Calculated properties

- thermal atomic layer deposition of IrAl on the Al/Ir-terminated IrAl(110) surface with IrF₆ followed by Al(N(CH₃)₂)3 and finally H₂, doses: 10 Pa for 2 s then 100 Pa for 10 s then 100 Pa for 10 s, with 5 s purges: a mean-field microkinetic model on r²SCAN+rVV10//rev-vdW-DF2 (worse than guessing on published processes) (remark: this model missed its lab check; saturation is unsure, as dense layers rebuild the surface; no growth of IrAl, with solid AlF3 favoured; that may be false, as this functional puts deposition too far uphill) net Ir GPC at 100 °C 0.0085 atoms/nm²
- thermal ALD of Ir on Ir(100) using IrF₆ and HCOOH, doses: 10 Pa for 2 s then 100 Pa for 10 s, with 5 s purges: a mean-field microkinetic model on RPBE//rev-vdW-DF2 (worse than guessing on published processes) (remark: this model missed its lab check; no growth of Ir; that may be false, as this functional puts deposition too far uphill) net Ir GPC at 100 °C -0.024 atoms/nm²